Calculated properties

splitting of surface-bound AlH2(acac) into AlH2 and acac adsorbates on the Al3Sc(111) surface terminated by aluminum and scandium, acac: acetylacetonate by RPBE//rev-vdW-DF2 (remark: the reactant is unbound in this method, so this means little) → activation energy from the adsorbed reactant 0.29 eV
transfer of one O atom from adsorbed cyclo[CH(O)CHCHCHCHCH] to the Ir(211) surface to leave adsorbed C6H6 by r²SCAN+rVV10//rev-vdW-DF2 (remark: the same calculation in rev-vdW-DF2 missed its lab check) → activation energy from the adsorbed reactant 1.07 eV
surface decomposition of C2H5* to CH3CH* + H* on the Si termination of NbSi2(10-12) by rev-vdW-DF2 (remark: this method missed its lab check) → activation energy from the adsorbed reactant 0.82 eV
bond scission of adsorbed OOH that gives OH* and O* on tungsten (110) by optB88-vdW//rev-vdW-DF2 (remark: the same calculation in rev-vdW-DF2 missed its lab check; the saddle is mainly another motion than the bond's breaking) → activation energy from the adsorbed reactant 0.00 eV
dissociation of adsorbed AlH3(N(CH3)3) into adsorbed AlH3 and adsorbed N(CH3)3 on Al-terminated RuAl(100) by r²SCAN+rVV10//rev-vdW-DF2 (remark: the same calculation in rev-vdW-DF2 missed its lab check) → activation energy from the adsorbed reactant 0.89 eV, apparent activation energy relative to the gas-phase reactant -1.44 eV
elementary step cyclo[C(CH2CH3)CH2CH2CH2CHCH]* → cyclo[C(CH2CH3)CH2CH2CHCHCH]* + H* on the Mo(111) surface by rev-vdW-DF2 (remark: this method missed its lab check) → activation energy from the adsorbed reactant 0.23 eV
bond scission of adsorbed RuO(OH) that gives RuO2* and H* on ruthenium (10-11) by r²SCAN+rVV10//rev-vdW-DF2 (remark: the same calculation in rev-vdW-DF2 missed its lab check) → activation energy from the adsorbed reactant 1.00 eV
reaction Ni(dmap)2* → Ni(CH3N(CH3)CH2C(CH3)O)(dmap)* + H* on Al/Ni-terminated NiAl(110), dmap: 1-dimethylamino-2-propoxide by RPBE//rev-vdW-DF2 → activation energy from the adsorbed reactant 1.71 eV, apparent activation energy relative to the gas-phase reactant 1.42 eV
AlH(N(CH3)3)* → AlH* + N(CH3)3* on Al/Ir-terminated IrAl(110) by RPBE//rev-vdW-DF2 (remark: a bond is so stretched that an adsorbate may be little more than its pieces; the saddle has no imaginary mode on a rigid slab) → activation energy from the adsorbed reactant 0.94 eV
reaction Rh(C2H4)2(Cp)* → Rh(cyclo[CCHCHCHCH])(C2H4)2* + H* on Rh(111) precovered with 5.7 NH per nm², 1.57 nm² surface supercell by RPBE//rev-vdW-DF2 (remark: the reactant is unbound in this method, so this means little) → activation energy from the adsorbed reactant 1.47 eV
reaction SiBr2CH3* → CH3* + SiBr2* on Si/Ti-terminated C54-TiSi2(131) (axes a < b < c) by optB88-vdW//rev-vdW-DF2 (remark: the same calculation in rev-vdW-DF2 missed its lab check; only an estimate, as no saddle converged; a reactant or product has no intact minimum) → activation energy from the adsorbed reactant 1.46 eV
the reaction Mo(NH)(CO)3* → Mo(NH)(CO)2* + CO* on Mo/N-terminated β-Mo2N(001) by rev-vdW-DF2 (remark: this method missed its lab check; only an estimate, as no saddle converged) → activation energy from the adsorbed reactant 0.38 eV